formula; symmetry; system; lab value; functional; remark; result
hexagonal SiC (4H, P6₃mc) containing 3.8×10²⁰ Ga atoms/cm³ in place of 0.781% of the Si atoms; -; periodic neutral impurity centers of 3m symmetry, hexagonal site with a first shell of 4 C, pristine r2SCAN lattice vectors, non-SOC calculation; -; TASK on r2SCAN geometries; "not checked against measurements; another form is close in energy, and other methods may prefer it"; "Fermi level position below the VBM in a rigid-band model of the undoped host with the same number of holes 0.087 eV; Fermi-level density of states N(EF) for the same number of holes in rigid host bands 6.5e+21 per eV per cm³"
the reactant complex of the gas-phase ligand exchange MoF6 + AlH(CH3)2 → MoHF5 + Al(CH3)2F; -; singlet; -; ωB97X-D3(BJ); -; "scissile Mo–F bond distance 1.86 Å; molybdenum-fluorine bond order from Mayer analysis for the bond that the reaction breaks 0.74; scissile Al–H bond distance 1.59 Å; aluminum-hydrogen bond order from Mayer analysis for the bond that the reaction breaks 0.95; Mo-H bond distance (bond that forms during the reaction) 4.71 Å; Mo–H Mayer BO (bond made in the reaction) 0.00"
Mo; Im3̄m; (533) slab, unreconstructed (211) vicinal; Mo (Im-3m): work function = 4.29 eV (polycrystal, from I ionization, high temperature, negative surface ionization); r2SCAN+rVV10 on rescaled PBEsol geometries; not checked against measurements; E_vac − EF 4.1 eV
transition state of the gas-phase ligand exchange Ir(EtCp)(cod) + Al(CH3)3 → Ir(CH3)(cod) + Al(EtCp)(CH3)2; -; "singlet path, step 1 of 2; cod: 1,5-cyclooctadiene"; -; ωB97X-D3(BJ); -; "unsigned imaginary frequency νi 104 cm^-1; sum of Hirshfeld charges on the atoms of the first reactant 0.24 e"
amorphous HfO2 with 6.7 OH per nm²; -; "reaction O-H* + Hf(NMe2)4 → O-Hf(NMe2)3* + HNMe2 (Hf(NMe2)4 = tetrakis(dimethylamido)hafnium) at a full inhibitor layer of pivalic acid (bound by tBuCOOH + OH* → C5H9O2* + H2O; 3.3 per nm²), less one molecule per cell,, 1.19 nm² cell, gas at 10 Pa"; -; transition-state theory on HSE06-D3(BJ)//r2SCAN+rVV10; "not checked against measurements; one patch of a glass that a learned potential made; with estimated vibrations"; "Arrhenius activation energy of the reaction from the adsorbed state at 250 °C 1.08 eV; log10 of the first-order rate constant for reaction of the adsorbed species, in s⁻¹, at 250 °C -2.5; log10 of the rate constant of the reverse reaction in s⁻¹ at 250 °C 8.7; log10 of the reaction probability per impingement at T = 250 °C -11.7"
W_Mo point defect in suspended monolayer 2H-MoTe₂; -; -; -; r2SCAN+rVV10; "a lower bound, as the guest's own compounds aren't counted; not checked against measurements"; "E_form of the neutral defect, Mo-rich, W reference: bcc bulk 0.66 eV; E_form of the neutral defect, Te-rich, W reference: bcc bulk 0.00 eV"
non-crystalline In–Ga–Zn oxide with [In]:[Ga]:[Zn] = 1:2:1; -; O atom (neighbours Ga at 1.82 Å (which has 4 O), Ga at 1.96 Å (6 O), Zn at 1.97 Å (5 O)), quenched structure 3, no defects, broadening of 1 eV, energy axis shifted so the ZnO peak matches experiment; -; r2SCAN with a full core hole; "not checked against measurements; a learned potential made the glass"; "O K-edge absorption intensity at the top of peak 1 of 3 (as a cross section) 1.10 Mb; cross section at the 2nd of 3 maxima in the O K-edge NEXAFS 0.89 Mb; oxygen K-edge X-ray absorption cross section at peak 3 of 3 0.52 Mb"
freestanding (0001)-oriented film of wurtzite GaN (P63mc, 7 cation layers thick); -; without adsorbed species; -; r2SCAN+rVV10; "not checked against measurements; includes the effect of the field from its faces' net charge"; "surface excess stress per side of the slab, parallel to the 3.19 Å cell axis (negative if compressive) -2.79 N/m; surface excess stress per side of the slab, at right angles to the 3.19 Å cell axis (negative if compressive) -2.76 N/m; absolute off-diagonal in-plane component of the excess stress tensor per face, with one axis along the 3.19 Å cell edge 0.03 N/m"